Task: estimate the PBEsol result for cadmium thiogallate (CdGa2S4) (remark: doubtful).
Answer: c 10.18 Å
As measured, it has a = 5.577, c = 10.08 Å (thiogallate).

Q: What does PBEsol give for AlBN2 (P3m1, No. 156) (+1.2% biaxial strain in the (10-10) plane)?
A: The c is 4.725 Å, the mass density is 3.270 g/cm^3, the average nearest-neighbor distance ⟨d_NN⟩ is 1.643 Å, the minimum distance from N to its nearest neighbors is 1.528 Å, the longest N–neighbour distance in the first coordination sphere is 1.912 Å and the perpendicular strain ε_⊥ along the (10-10) normal is -0.728 %.

Q: What does PBEsol give for B3N2P (I-4m2, No. 119) (-2% biaxial strain in the (100) plane)?
A: The c is 11.62 Å, the mass density is 3.443 g/cm^3, the average nearest-neighbor distance ⟨d_NN⟩ is 1.643 Å, the minimum distance from N to its nearest neighbors is 1.596 Å, the longest N–neighbour distance in the first coordination sphere is 1.628 Å and the perpendicular strain ε_⊥ along the (100) normal is 0.695 %.

Task: estimate the PBEsol result for layered LiRhO2 (R-3m) (+1.6% uniaxial strain along [11-20]).
Answer: c 13.86 Å, mass density 6.270 g/cm^3, average nearest-neighbor distance ⟨d_NN⟩ 2.072 Å, minimum distance from Rh to its nearest neighbors 2.052 Å, longest Rh–neighbour distance in the first coordination sphere 2.058 Å and mean strain normal to the load axis -0.520 %
In the lab, unstrained LiRhO2 (CsCl2I type, R-3m) shows a = 3.02, c = 14.3 Å.

Task: estimate the PBE+D3(BJ) result for 2H-SnS2 (P-3m1, No. 164) (-1.5% uniaxial strain along [1-100]) (remark: doubtful).
Answer: c 5.825 Å and mean strain normal to the load axis 0.576 %
In the lab, unstrained SnS2 (CdI2 type, P-3m1) shows a = 3.65, c = 5.89 Å.

Q: What does r2SCAN give for RbN3 (P4/mmm, No. 123) (+1.5% biaxial strain in the (100) plane)?
A: The c is 5.656 Å, the mass density is 2.660 g/cm^3, the average nearest-neighbor distance ⟨d_NN⟩ is 1.667 Å, the minimum distance from N to its nearest neighbors is 1.183 Å and the longest N–neighbour distance in the first coordination sphere is 1.183 Å.
Experiment gives unstrained RbN3 (I4/mcm) a density of 2.79 g/cm³.

Task: estimate the r2SCAN result for β-cristobalite SiO2 (I-42d) (at 8 GPa) (remark: doubtful).
Answer: c 7.377 Å
Measurements on SiO2 (β-cristobalite, I-42d) at ambient pressure find a = 5.07, c = 7.17 Å.

Q: What does PBEsol give for wurtzite SiC (+0.5% biaxial strain in the (10-10) plane)?
A: The c is 5.073 Å, the mass density is 3.193 g/cm^3, the average nearest-neighbor distance ⟨d_NN⟩ is 1.885 Å, the minimum distance from Si to its nearest neighbors is 1.885 Å, the longest Si–neighbour distance in the first coordination sphere is 1.905 Å and the perpendicular strain ε_⊥ along the (10-10) normal is -0.161 %.
As measured, unstrained SiC (2H (wurtzite), P63mc) has a = 3.08, c = 5.05 Å. As measured, unstrained SiC (2H wurtzite, P63mc) has a density of 3.2 g/cm³ (single crystal, X-ray density, X-ray diffraction).